r2SCAN+rVV10 run on α-cristobalite SiO2(101) with 4.9 single silanols per nm², band of the O-H stretch of OH bonded to Si (one mode per cell) at the reacting site after the step Ge-O-H* + HfCl4 → Ge-O-HfCl3* + HCl (earlier: GeCl4 binds at O-H and loses Cl as HCl, then H2O replaces the grafted group's Cl with OH, releasing HCl (three times)), 1.6 nm² cell (remark: such values missed their lab check in r2SCAN+rVV10; the product may have lower forms) finished: harmonic frequency = 3823 1/cm, 0→1 transition wavenumber (Morse oscillator estimate) = 3636 1/cm, harmonic frequency with H replaced by D = 2784 1/cm